Computed values

Within HSE06, Ba2NiTeO6 in #225 (remark: without scattering by spins) is found to have an a-axis lattice thermal conductivity at 300 K (BTE, HSE06) of 4.96 W/m-K, a lattice thermal conductivity along the b axis at 300 K from the Boltzmann transport equation with HSE06 of 4.96 W/m-K, a c-axis κ_l at T = 300 K obtained by solving the BTE at the HSE06 level of 4.96 W/m-K, an orientation-averaged phonon thermal conductivity at 300 K excluding phonon-isotope scattering (BTE with the HSE06 hybrid functional) of 5.01 W/m-K and a maximum directional lattice thermal conductivity κ_lat at T = 300 K (BTE with HSE06 force constants) of 4.96 W/m-K.